r²SCAN+rVV10 + spin-orbit coupling run on osmium atom replacing tungsten in a free-standing 2H-WSe2 monolayer (remark: such values missed their lab check) finished: (-/0) charge transition level above the VBM = 1.47 eV, (-/0) charge transition level below the CBM = -0.06 eV, defect level ε(0/-1) with respect to the vacuum level = -3.62 eV